DFT results

When Si on N's site next to a vacancy of N in β-Si3N4 in P63/m (charge +1, spin 1/2, on the N site with 3 Si at a mean 1.73 Å and the N site with 3 Si at a mean 1.74 Å, about C1 symmetry, nucleus: Si with 4 N at 1.72 to 1.74 Å, 5.93 Å from the atom with the most spin) is calculated with HSE06 (remark: the isotropic part lacks core polarization), the isotropic ²⁹Si hyperfine coupling a is -22.1 MHz and the axial ²⁹Si hyperfine coupling b (A∥ = a + 2b) is -1.91 MHz.
When C on Si's site next to Zn on Si's site in diamond cubic Si in Fd-3m (charge -1, spin 1/2, about Cs symmetry, nucleus: Si with 4 Si at 2.35 to 2.36 Å, 3.88 Å from the atom with the most spin, mean of 2 alike) is calculated with r2SCAN on HSE06 geometries (remark: the isotropic part lacks core polarization), the isotropic ²⁹Si hyperfine coupling a is -10.5 MHz and the axial ²⁹Si hyperfine coupling b (A∥ = a + 2b) is -2.71 MHz.
When the O(i)–C(i) pair in 4H-carborundum (4H polytype, charge +1, spin 1/2, about Cs symmetry, nucleus: Si with 4 C at 1.85 to 1.89 Å, 2.46 Å from the atom with the most spin, mean of 2 alike) is calculated with PBEsol on HSE06 geometries (remark: the isotropic part lacks core polarization), the isotropic ²⁹Si hyperfine coupling a is -31.0 MHz and the axial ²⁹Si hyperfine coupling b (A∥ = a + 2b) is -3.75 MHz.